When a Sc(C) center in 4H-SiC (4H structure, Sc relaxed to an interstitial-like position next to the vacant hexagonal carbon site, defect charge +1, excluding scattering by free carriers, mean over crystal directions) is calculated with r2SCAN + T-matrix and Boltzmann transport (remark: this method missed its lab check on dopants that give free carriers; the defect's scattering is probably a little low), the phonon thermal conductivity at 300 K and a defect density of 1 × 10¹⁷ cm⁻³ is 427 W/m-K, the lattice thermal conductivity (LTC) with 1 × 10^18 defects/cm^3 at T = 300 K is 413 W/m-K, the κ_ph (T = 300 K, n_def = 1 × 10¹⁹ cm⁻³) is 331 W/m-K and the 300 K lattice thermal conductivity at a defect density of 1E20 cm-3 is 175 W/m-K.